Computed values

Formula; Space group; System; Theory; Remark; Distance between the Ni-Ni neighbours that the load stretches most (at 15% tensile strain) [Å]; Distance between the Ni-Ni neighbours that the load stretches most (at 17.5% tensile strain) [Å]; Distance between the Ni-Ni neighbours that the load stretches most (at 18.8% tensile strain) [Å]; Distance between the Ni-Ni neighbours that the load stretches most (at 19.4% tensile strain) [Å]
NiSi; Pnma; MnP-type, b < a < c, uniaxial tension along [011], all other stress components relaxed; r²SCAN; the structure may change to another form before the highest stress; 3.473; 3.590; 3.649; 3.680